HfGa8C7 (R-3m) was studied in DFT-r2SCAN, where its crystal density equals 6.93 g/cm^3, its energy relative to competing phases equals 393 meV per atom and its E_coh per atom equals 4.89 eV per atom.
Measurements on Ni2Si (Pnma) find a bulk modulus of 147 GPa (Pbnm, third-order Birch-Murnaghan fit to 75 GPa, X-ray diffraction). dinickel silicide (Pnma, #62) was studied in DFT-r2SCAN, where its bulk modulus B_0 equals 215 GPa.
Within r2SCAN+U, Nb8PdCo7La8Ca8O48 (P1, #1) is found to have a cell volume per atom of 12.5 Å³ per atom.
Hf8BN7 (Fm-3m, #225) was studied in DFT-r2SCAN, where its enthalpy of formation equals -1.77 eV per atom.
C14 Laves phase Cu3Mg2Si (11-20) was studied in DFT-r2SCAN, where its work function φ equals 4.24 eV.
sodium lutetium sulfide (R-3m, #166) was studied in DFT-HSE06, where its computed energy gap equals 3.28 eV.
Within DFT-r2SCAN, 2H-CuYO2 is found to have a minimum site-exchange energy of two unlike atoms of 2.94 eV.
NbThN3 (Cmcm, #63) was studied in DFT-HSE06, where its computed energy gap equals 1.95 eV.